Computed values

Within HISS, an O vacancy near the interface of SiO2 on the polar faces of 4H-SiC (model 3) (5.2 Å into the amorphous SiO2 from interface 2, the C face, (000-1), of 4H-SiC against SiO2, at a site bonded to 2 Si) (remark: one site in one model; a metastable level in HSE06; not converged with the cell's size; the same calculation in HSE06 missed its lab check) is found to have an Et − Ev (+2/+1), 4H-SiC of 1.41 eV.
interstitial carbon near the 4H-SiC(0001)/Al2O3 interface (2.8 Å into the amorphous Al2O3 from interface 1, the Si face, (0001), of 4H-SiC against Al2O3, bonded to 1 Al + 2 O at charge +2, bonded to 2 Al + 1 H + 1 O at charge -2) was studied in hybrid DFT (HSE06) (remark: one site in one model; a metastable level; its depth differs with its charge; this method missed its lab check), where its Et − Ev (+2/+1), 4H-SiC equals 1.10 eV, its EC − E(+2/+1) for 4H-SiC equals 2.03 eV, its (+2/+1) charge transition level above the VBM of amorphous Al2O3 equals 2.98 eV and its thermodynamic transition level (+2/+1), energy below the conduction band minimum of amorphous Al2O3 equals 2.46 eV.